{"compound": "Cu3Ni", "space_group": "Pm-3m, cubic", "method": "rMS-RPBEl", "average volume per atom [A^3/atom]": 11.2}
{"compound": "TiVGe", "space_group": "I4/mmm, tetragonal", "method": "HSEsol", "compression modulus [GPa]": 179}
{"compound": "Cd3Se2Te", "space_group": "I-4m2, tetragonal", "method": "revPBE0", "calculated energy gap [eV]": 1.97}
{"compound": "CsCl-type RuSi", "space_group": "Pm-3m, cubic", "method": "HISS", "density of electronic states g(E) within roughly 0.2 eV on either side of the Fermi level [states/eV per atom]": 0.119}
{"compound": "ZnO", "system": "[0001]–[1-100] shear strain: +6.75%", "method": "Tersoff (force field)", "strain energy per atom [meV per atom]": 6.085, "τ [GPa]": 1.917}
{"compound": "In4NSbPAs", "space_group": "Cm, monoclinic", "system": "+1.5% [010] uniaxial strain, lateral dimensions fixed", "method": "r²SCAN", "mean NN distance [Å]": 2.433, "d_min(P–first shell) [Å]": 2.564, "longest P bond length in the first coordination shell [Å]": 2.600}
{"compound": "ordered Sn2ZnS1.5Se1.5", "space_group": "P3m1, trigonal", "method": "GAM", "remark": "without LO-TO splitting", "highest phonon wavenumber at q = 0 (without LO–TO splitting) [cm^-1]": 274}
{"compound": "GeSi2", "space_group": "Imma, orthorhombic", "system": "at 4 GPa", "method": "GGA-PBEsol", "minimum optical phonon frequency ω_min at the Γ point (imaginary modes negative) [cm^-1]": 91.54, "directionally averaged lattice thermal conductivity κL at 300 K [W/(m K)]": 43.47, "direction-averaged lattice contribution to the thermal conductivity at 300 K with every element isotopically pure [W/(m K)]": 48.16}